Calculated properties

formula & system & theory & remark & stable charge state at the a-Al2O3 VBM [e] & stable charge state with the Fermi level at the conduction band minimum of a-Al2O3 [e] \\
\hline
hydrogen interstitial near the heterointerface of an amorphous Al2O3 film on amorphous SiO2 & on the a-Al2O3 side, 2.5 Å from interface 2, bonds: 1 O at charge +1, 2 Al at charge -1 & hybrid DFT (HSE06) & one site in one model; shallow levels aren't counted; its depth differs with its charge & 1 & -1 \\